According to r²SCAN, Er2RhPd [P4/mmm, tetragonal] has a mean atomic volume of 20 Å³ per atom.
At the r²SCAN+rVV10 level, SbAs7 [P1, triclinic] shows a total magnetic moment per atom of 0.0 μ_B/atom.
At the r²SCAN+U level, Li3Ni2CoO6 [C2/m] shows a total magnetic moment per atom of 0.2 μ_B/atom.
According to GW (G0W0 from r²SCAN), KSH (potassium hydrosulfide) [P21/m, monoclinic] has a theoretical band gap Eg of 6.0 eV.
At the r²SCAN+U level, KCu2MoF6 [P312] shows a theoretical direct band gap of 0.92 eV.
According to QSGW, RhAsS [P213, cubic] has a minimum direct band gap (QSGW) of 2.15 eV.
At the r²SCAN level, Ti3Nb3Ga2B [P-62m, hexagonal] (non-spin-polarized) shows a shear modulus of 83 GPa and a Young's modulus E of 211 GPa.
At the PBE level, Li6B5 [P-6m2, hexagonal] shows an E_form of -0.2 eV per atom.